{"formula": "VNa3Te4", "sg": "P-43m", "xc": "DFT-PBE", "atomic volume [Å³ per atom]": 54.6}
{"formula": "Sc2OsPd", "sg": "Fm-3m", "xc": "DFT-r2SCAN", "formation energy per atom [eV atom⁻¹]": -0.72}